First-principles data

Vanadium on the W site (next to 6 S) in orthorhombic NbW3S6Se2 [#44] (site fraction 1/6) was studied in vdW-DF3-opt2 (remark: doubtful: it includes the strain energy of another functional's geometry), where its substitution energy E_sub equals -0.12 eV. A neutral Cr vacancy (V(Cr)) (next to 2 Co and 6 Cr) in tetragonal Cr8Co intermetallic [#139] (27-site supercell) was studied in r²SCAN (remark: doubtful), where its highest spin magnetic moment among all atomic sites equals 1.681 μB.